Compound  Space group  System  Functional  Remark  Result
Mg2Si  P4/nmm  neutral Mg-on-Si antisite, 24-atom cell, Mg-rich  PBEsol  -  formation energy 1.1 eV
Ti2VGe6  C222  -  r2SCAN  -  density of states within about 0.4 eV of the Fermi level 0.392 states/eV per atom
AuGe<sub>2</sub>Zr  P4/nmm  -  AM05  -  density of states within about 0.4 eV of the Fermi level 0.454 states/eV per atom
H<sub>2</sub>LiNaS<sub>2</sub>  C2  neutral V<sub>S</sub> defect, calculated in a cell of 24 atoms  HSE06  -  calculated widest gap near the Fermi level 4.575 eV; calculated gap between filled and empty levels 4.575 eV
In₂KRbSb₂H₂  Pm, monoclinic  -  AM05  doubtful: it includes the strain energy of another functional's geometry  energy of mixing from KInSbH and RbInSbH in the R3m structure 0.336 meV/atom
FePdNi3  P-1  -  HSE06  doubtful: it includes the strain energy of another functional's geometry  formation energy -0.2 eV/atom
Pd<sub>8</sub>Te  I4/mmm  -  r2SCAN  -  formation energy -0.1 eV/atom
CdK<sub>2</sub>SiTe<sub>4</sub> (100) surface  I-42m  12.7 Å slab  LDA  doubtful: it includes the strain energy of another functional's geometry  surface energy 0.3 J/m2